Simulation summary

Q: What does G0W0 from PBEsol give for γ-CuTi (start: PBEsol)?
A: The G0W0 quasiparticle weight at the Fermi level (PBEsol starting point) is 0.66, the quasiparticle band narrowing at the Fermi energy (G₀W₀ on top of PBEsol) is -6 % and the occupied bandwidth from G₀W₀ on top of PBEsol is 8.28 eV.

Task: estimate the G0W0 from PBEsol result for HgO (mercury monoxide) [Pm3̄m] (start: PBEsol).
Answer: G0W0 quasiparticle weight at the Fermi level (PBEsol starting point) 0.603, quasiparticle band narrowing at the Fermi energy (G₀W₀ on top of PBEsol) -7 % and occupied bandwidth from G₀W₀ on top of PBEsol 8.15 eV

Task: estimate the G0W0 from PBEsol result for NaNb₅Se₈ [C2/m] (start: PBEsol).
Answer: G0W0 quasiparticle weight at the Fermi level (PBEsol starting point) 0.67, quasiparticle band narrowing at the Fermi energy (G₀W₀ on top of PBEsol) -7 % and occupied bandwidth from G₀W₀ on top of PBEsol 6.76 eV

Task: estimate the G0W0 from PBEsol result for Sb₃Te₂ [R3̄m] (start: PBEsol).
Answer: G0W0 quasiparticle weight at the Fermi level (PBEsol starting point) 0.729, quasiparticle band narrowing at the Fermi energy (G₀W₀ on top of PBEsol) -7 % and occupied bandwidth from G₀W₀ on top of PBEsol 5.39 eV

Task: estimate the G0W0 from PBEsol result for Ba₃Bi₄Li₄ [Immm] (start: PBEsol).
Answer: G0W0 quasiparticle weight at the Fermi level (PBEsol starting point) 0.687, quasiparticle band narrowing at the Fermi energy (G₀W₀ on top of PBEsol) -18 % and occupied bandwidth from G₀W₀ on top of PBEsol 3.43 eV

Task: estimate the G0W0 from PBEsol result for CaNbO₃ [Pnma] (start: PBEsol).
Answer: G0W0 quasiparticle weight at the Fermi level (PBEsol starting point) 0.605, quasiparticle band narrowing at the Fermi energy (G₀W₀ on top of PBEsol) 8 % and occupied bandwidth from G₀W₀ on top of PBEsol 0.93 eV